Formula & Symmetry & Method & Result \\
\hline
NaLi$_2$InCl$_6$ & R3 & r2SCAN meta-GGA & mean Bader basin volume (Na) 9.1 Å³; mean Bader basin volume (Li) 3.8 Å³; mean Bader basin volume (In) 13.7 Å³; mean Bader basin volume (Cl) 31.6 Å³ \\
Ag2HfAs2O6 & C2/m & r2SCAN meta-GGA & mean Bader basin volume (Ag) 23.9 Å³; mean Bader basin volume (Hf) 10.0 Å³; mean Bader basin volume (As) 13.2 Å³; mean Bader basin volume (O) 15.8 Å³ \\
RbLiBeH4 & P21/m & r2SCAN meta-GGA & mean Bader basin volume (Rb) 26.5 Å³; mean Bader basin volume (Li) 3.9 Å³; mean Bader basin volume (Be) 2.2 Å³; mean Bader basin volume (H) 13.5 Å³ \\
Ca$_3$Fe$_2$W$_2$O$_{12}$ & R3m & r2SCAN+U & mean Bader basin volume (Ca) 12.3 Å³; mean Bader basin volume (Fe) 7.2 Å³; mean Bader basin volume (W) 8.3 Å³; mean Bader basin volume (O) 13.6 Å³ \\
Na2BeO2 & P21/c & r2SCAN meta-GGA & mean Bader basin volume (Na) 8.9 Å³; mean Bader basin volume (Be) 1.5 Å³; mean Bader basin volume (O) 19.4 Å³ \\
V$_2$W$_3$Mo$_4$ & P$\bar{3}$m1 & r2SCAN meta-GGA & mean Bader basin volume (V) 10.4 Å³; mean Bader basin volume (W) 17.3 Å³; mean Bader basin volume (Mo) 16.0 Å³ \\
Pd$_5$Zn$_2$As & Pbam & r2SCAN meta-GGA & mean Bader basin volume (Pd) 16.0 Å³; mean Bader basin volume (Zn) 11.3 Å³; mean Bader basin volume (As) 14.3 Å³ \\
Ba$_2$Ga$_5$Al$_3$ & P$\bar{4}$m2 & r2SCAN meta-GGA & mean Bader basin volume (Ba) 26.3 Å³; mean Bader basin volume (Ga) 23.3 Å³; mean Bader basin volume (Al) 19.6 Å³ \\
NaBaCr2F9 & P21/c & r2SCAN+U & mean Bader basin volume (Na) 8.8 Å³; mean Bader basin volume (Ba) 23.5 Å³; mean Bader basin volume (Cr) 7.4 Å³; mean Bader basin volume (F) 13.7 Å³ \\
CaCu$_2$S$_2$ & P$\bar{3}$m1 & r2SCAN meta-GGA & mean Bader basin volume (Ca) 12.6 Å³; mean Bader basin volume (Cu) 13.2 Å³; mean Bader basin volume (S) 23.2 Å³ \\
V$_2$WAl & P4/mmm & r2SCAN meta-GGA & mean Bader basin volume (V) 12.0 Å³; mean Bader basin volume (W) 20.4 Å³; mean Bader basin volume (Al) 14.0 Å³ \\
Ag$_8$GeTe$_6$ & P1 & r2SCAN+rVV10 & mean Bader basin volume (Ag) 21.3 Å³; mean Bader basin volume (Ge) 18.8 Å³; mean Bader basin volume (Te) 33.5 Å³ \\
Sc$_2$VFe$_5$B$_2$ & P4/mbm & r2SCAN meta-GGA & mean Bader basin volume (Sc) 9.8 Å³; mean Bader basin volume (V) 11.3 Å³; mean Bader basin volume (Fe) 13.6 Å³; mean Bader basin volume (B) 10.0 Å³ \\
MnPt$_6$Cu & Fm$\bar{3}$m & r2SCAN meta-GGA & mean Bader basin volume (Mn) 9.4 Å³; mean Bader basin volume (Pt) 16.4 Å³; mean Bader basin volume (Cu) 10.0 Å³ \\
WAl & P4/nmm & r2SCAN meta-GGA & mean Bader basin volume (W) 21.1 Å³; mean Bader basin volume (Al) 9.6 Å³ \\
CaTaO2N & Pmc21 & r2SCAN meta-GGA & mean Bader basin volume (Ca) 11.6 Å³; mean Bader basin volume (Ta) 9.4 Å³; mean Bader basin volume (O) 13.0 Å³; mean Bader basin volume (N) 14.3 Å³ \\
MgHg$_4$S$_5$ & I$\bar{4}$m2 & r2SCAN+rVV10 & mean Bader basin volume (Mg) 6.4 Å³; mean Bader basin volume (Hg) 25.1 Å³; mean Bader basin volume (S) 28.5 Å³ \\
FrPdF$_5$ & Imma & r2SCAN meta-GGA & mean Bader basin volume (Fr) 37.2 Å³; mean Bader basin volume (Pd) 10.7 Å³; mean Bader basin volume (F) 15.8 Å³ \\
BaSrPtGa & R3m & r2SCAN+rVV10 & mean Bader basin volume (Ba) 42.8 Å³; mean Bader basin volume (Sr) 40.4 Å³; mean Bader basin volume (Pt) 35.0 Å³; mean Bader basin volume (Ga) 24.1 Å³ \\
SrGeSe$_3$ & P2$_1$/c & r2SCAN+rVV10 & mean Bader basin volume (Sr) 20.5 Å³; mean Bader basin volume (Ge) 15.5 Å³; mean Bader basin volume (Se) 32.9 Å³ \\
HfV$_3$O$_9$ & Cc & r2SCAN+U & mean Bader basin volume (Hf) 10.1 Å³; mean Bader basin volume (V) 8.1 Å³; mean Bader basin volume (O) 18.5 Å³ \\
Ti2VPt & Ama2 & r2SCAN meta-GGA & mean Bader basin volume (Ti) 11.0 Å³; mean Bader basin volume (V) 13.0 Å³; mean Bader basin volume (Pt) 25.8 Å³ \\
YSF & C2/m & r2SCAN meta-GGA & mean Bader basin volume (Y) 13.7 Å³; mean Bader basin volume (S) 30.8 Å³; mean Bader basin volume (F) 13.8 Å³ \\
ZnP$_4$ (zinc tetraphosphide) & P4$_1$2$_1$2 & r2SCAN meta-GGA & mean Bader basin volume (Zn) 12.9 Å³; mean Bader basin volume (P) 19.7 Å³ \\